Simulation summary

We ran DFT (r2SCAN) on CaSc2Ti2Rh5 [#123] and found that its root-mean-square Fermi velocity is 4.24 10⁵ m/s, its plasma frequency along a is 3.16 eV, its plasma frequency along b is 3.16 eV and its plasma frequency along c is 4.43 eV.

When Pu2Ni3Si [#194] is calculated with DFT (r2SCAN), the root-mean-square Fermi velocity is 1.40 10⁵ m/s, the plasma frequency along a is 1.46 eV, the plasma frequency along b is 1.46 eV and the plasma frequency along c is 1.83 eV.

When Zr2Co2Ga [#127] is calculated with DFT (r2SCAN), the root-mean-square Fermi velocity is 2.56 10⁵ m/s, the plasma frequency along a is 2.42 eV, the plasma frequency along b is 2.42 eV and the plasma frequency along c is 3.37 eV.

When ZrMnRh2 [P4/mmm] is calculated with DFT (r2SCAN), the root-mean-square Fermi velocity is 6.34 10⁵ m/s, the plasma frequency along a is 3.74 eV, the plasma frequency along b is 3.74 eV and the plasma frequency along c is 5.09 eV.